When tetragonal GaPtSi [No. 129] is calculated with r2SCAN meta-GGA, the bare Drude plasma energy is 6.61 eV, the lowest principal unscreened plasma frequency is 5.96 eV, the lowest bulk plasmon energy is 17.46 eV, the −Re(ε)/Im(ε) at a wavelength of 633 nm is 0.82, the α_s (opaque sample) is 33 % and the luminous transmittance T_lum for a 10 nm thin film is 44 %.

When tetragonal ZnMgCa [No. 129] is calculated with r2SCAN meta-GGA, the nearest-neighbour Mg–Zn distance is 2.85 Å and the nearest-neighbour Ca–Zn distance is 3.22 Å.

We ran r2SCAN meta-GGA on K2TiF6 [P63mc] and found that its E above hull is 11 meV atom⁻¹, its cohesive energy per atom is 4.82 eV atom⁻¹ and its volumetric mass density is 2.98 g cm⁻³. As measured, K2TiF6 (trigonal, P-3m1) has a density of 3.012 g/cm³.

We ran r2SCAN meta-GGA on AgSc2PuO8 [C2/m] and found that its electron effective mass is 0.85 m0.

When Sc2HfPd [P4/mmm] is calculated with r2SCAN meta-GGA (remark: metallic, and in good metals electrons carry most of the heat), the κ_e (Wiedemann–Franz, 300 K) is 12 W/(m·K), the Pugh's ratio B/G is 2.35, the longitudinal speed of sound is 4.37 km s⁻¹, the transverse elastic wave velocity v_t is 2.27 km s⁻¹, the Debye sound velocity v_D is 2.55 km s⁻¹, the Debye temperature (Θ_D) is 277 K and the κ_ph,min is 0.66 W/(m·K).

We ran r2SCAN meta-GGA on rhombohedral AuAg2Sr [No. 160] and found that its interband contribution to ε_2 at 3 eV is 4.8 and its interband contribution to ε_2 at 5 eV is 3.7.

We ran r2SCAN meta-GGA on monoclinic Sc(HPO4)(H2PO4)·H2O [No. 14] and found that its C11 is 93.0 GPa, its C12 is 8.8 GPa, its C13 is 24.4 GPa, its C22 is 32.6 GPa, its C23 is 16.3 GPa and its C33 is 63.5 GPa.

We ran r2SCAN meta-GGA on hexagonal Sn2Al3AgSc3 [No. 189] and found that its density of states at the Fermi energy is 0.46 per eV per atom.